Calculated properties

formula & space group & case & functional & result \\
\hline
CaPbSn2O6 & P4/mmm & on the lattice of CaPbTi2O6 & PBEsol & average distance from each atom to its closest neighbor 2.099 Å; mean distance between the tin site and the 6 closest atoms 1.943 Å \\
orthorhombic Hf2Sn3O10 & Cmmm, no. 65 & at the lattice parameters of Ti2Sn3O10 & PBE & average distance from each atom to its closest neighbor 2.039 Å; mean distance between the hafnium site and the 6 closest atoms 2.054 Å \\
cubic RbAlO2 (rubidium aluminate) & Fd-3m, no. 227 & +2.4% biaxial strain parallel to (001), zero out-of-plane strain & PBEsol & average distance from each atom to its closest neighbor 2.165 Å; smallest first-neighbour distance of rubidium 3.350 Å; longest Rb bond length in the first coordination shell 3.539 Å \\
hexagonal ordered Nb0.5Ta0.5P & P-6m2, no. 187 & -3% axial strain along [1-100] at fixed cross-section & PBE & average distance from each atom to its closest neighbor 2.515 Å; smallest first-neighbour distance of tantalum 2.516 Å; longest Ta bond length in the first coordination shell 2.527 Å \\